Calculated properties

compound	space group	system	method	remark	result
(101) BiSr2F2 surface	I4/mmm	slab thickness = 3.9 Å	PBEsol	-	surface energy 0.58 J/m²
BaGeAs	-	(11-20)-oriented slab, thickness ~9 Å, Sb replacing the outermost As atoms	PBEsol	-	density of states within about 0.2 eV of the Fermi level 0.383 states/eV per atom
TiCoNiCu	P4mm	(110) surface, 8.4 Å film	PET-OMat-S (machine-learned potential)	-	surface energy 1.78 J/m²
AlB3N4	P-43m	neutral B vacancy, 32-atom cell, from the pure elements	N12	-	formation energy 6.83 eV
(110) BaKSb surface	F-43m	slab thickness = 11.5 Å	LDA	-	ionization energy 3.23 eV
clinopyroxene MgGeO3	C2/c	Au substituting for Mg (site 2 of 2), 12.5% Au	BLYP	-	net spin moment of the cell 1 μB; largest spin moment on one atom 0.511 μB
ZrSn3S7Se	Pm	sheet, 2 layers	HSE06+D3	-	mean distance to the nearest neighbour 2.556 Å; height between the outermost atoms 9.246 Å; mean spacing of the layers 6.167 Å
ZnNiIrBa	R3m	Ga_Zn defect, 1 in every 8 substituted	LDA	doubtful: it includes the strain energy of another functional's geometry	substitution energy -0.57 eV
Ti6WCo5	Immm	-	PBEsol+DMFT	-	largest lasting moment of a d shell in the paramagnet 0.375 μB; largest instantaneous moment of a d shell 1.613 μB; mass enhancement of the quasiparticles 1.503
(100) Sc2Ba2Sb2P surface	I4/mmm	slab thickness = 9.8 Å	HSE06	-	calculated band gap 0.00 eV
(11-20) AlNb4C2P surface	P-6m2	slab thickness = 7.9 Å	LDA	-	work function 3.69 eV
Al4In4P3As5	Cm	Cd_In defect (site 2 of 4), 1 in every 8 substituted	HSE06	doubtful: the k-mesh, or the interpolation on it, may be too coarse	calculated widest gap near the Fermi level 1.439 eV